First-principles data

AlMoNi₂ (P4/mmm) | PBEsol | electronic density of states near the Fermi level (within about 0.4 eV) 0.754 states/eV per atom
GaNTi₂ (P6₃/mmc), tin substitutional on gallium, substitution level 1/8 | LDA | electronic density of states near the Fermi level (within about 0.4 eV) 0.454 states/eV per atom
As₂BiSb₃Y₆ (P-1) | PBEsol | electronic density of states near the Fermi level (within about 0.4 eV) 0.168 states/eV per atom
IrMoNbZr (F-43m), neutral missing molybdenum atom, cell size N_atoms = 32 | PBEsol | electronic density of states near the Fermi level (within about 0.4 eV) 0.503 states/eV per atom
MgRhZr (Pnma) | HSE06 | electronic density of states near the Fermi level (within about 0.4 eV) 0.517 states/eV per atom
RhPd4 (C2/m) | PBEsol (remark: doubtful: it relaxed to a cell whose proportions differ from the given one's by over 8%) | electronic density of states near the Fermi level (within about 0.4 eV) 1.668 states/eV per atom
Ba2Pt4InSn (P-3m1) | PBEsol | electronic density of states near the Fermi level (within about 0.4 eV) 0.446 states/eV per atom
AgAuIn₃PtY₃ (P3), neutral interstitial platinum, cell size N_atoms = 27 | LDA | electronic density of states near the Fermi level (within about 0.4 eV) 0.430 states/eV per atom
Al6N4PSb (Cm), neutral Al vacancy (site 1 of 6), 24-atom cell | mBEEF | electronic density of states near the Fermi level (within about 0.4 eV) 0.052 states/eV per atom
AsBa₂ (Pnma), neutral missing barium atom (9-fold site), cell size N_atoms = 24 | HSE12s | electronic density of states near the Fermi level (within about 0.4 eV) 0.705 states/eV per atom
Nb3Fe7CoAl (P3m1) | HSE06 (remark: not the ground state) | electronic density of states near the Fermi level (within about 0.4 eV) 0.427 states/eV per atom | spin polarisation in the vicinity of the Fermi level 24.70 % | maximum atom-resolved spin moment 3.026 μB
orthorhombic CaMoO₃, indium substitutional on molybdenum, substitution level 1/8 | PBEsol | electronic density of states near the Fermi level (within about 0.4 eV) 0.442 states/eV per atom
HfTiMo2N2 (Pm), neutral Mo vacancy (site 1 of 2), 24-atom cell | HSE06 (remark: doubtful: the average over energy may be far from the value at the Fermi level itself, and can even change the other way) | electronic density of states near the Fermi level (within about 0.4 eV) 0.320 states/eV per atom
Ag₂Mg₅Zn (Pbam), lithium substitutional on zinc, substitution level 1/4 | HSE06 | electronic density of states near the Fermi level (within about 0.4 eV) 0.255 states/eV per atom
Al₂Co₂Ni₃ (C2/m) | r2SCAN | electronic density of states near the Fermi level (within about 0.4 eV) 0.689 states/eV per atom | spin polarisation in the vicinity of the Fermi level -45.82 % | maximum atom-resolved spin moment 1.739 μB
C₅Si₂TiW₂ (P3m1), antimony substitutional on silicon (site 2 of 2), substitution level 1/8 | PBEsol | electronic density of states near the Fermi level (within about 0.4 eV) 0.388 states/eV per atom
V3Mo5 (P4/mmm), Ti substituting for V (site 2 of 2), 8.33% Ti | r2SCAN | electronic density of states near the Fermi level (within about 0.4 eV) 0.641 states/eV per atom
P₂PdW (P6₃/mmc), bismuth substitutional on phosphorus, substitution level 1/16 | optB88-vdW | electronic density of states near the Fermi level (within about 0.4 eV) 0.338 states/eV per atom
Hf2MnIr (P4/mmm), Co substituting for Ir, 1 in 8 | PBEsol | electronic density of states near the Fermi level (within about 0.4 eV) 0.512 states/eV per atom | spin polarisation in the vicinity of the Fermi level 2.48 % | total spin magnetic moment of the cell 0.509 μB | maximum atom-resolved spin moment 0.630 μB
Ir₃V (Pm-3m), platinum substitutional on iridium, substitution level 1/24 | PBEsol | electronic density of states near the Fermi level (within about 0.4 eV) 0.685 states/eV per atom
AgInSe₂ (R-3m), silicon substitutional on silver, substitution level 1/7 | HSE06 (remark: doubtful: the cell isn't fully relaxed) | electronic density of states near the Fermi level (within about 0.4 eV) 0.117 states/eV per atom
Ag₃In₃Ni₄ (P-3m1) | r2SCAN | electronic density of states near the Fermi level (within about 0.4 eV) 0.552 states/eV per atom
Pd2Ag7 (P-62m) | SOGGA | electronic density of states near the Fermi level (within about 0.4 eV) 0.325 states/eV per atom
Fe₄Mn₃ (R3), ruthenium substitutional on iron (site 2 of 2), substitution level 1/20 | HSE06 | electronic density of states near the Fermi level (within about 0.4 eV) 0.436 states/eV per atom | spin polarisation in the vicinity of the Fermi level -41.35 % | total spin magnetic moment of the cell 113.6 μB | maximum atom-resolved spin moment 3.928 μB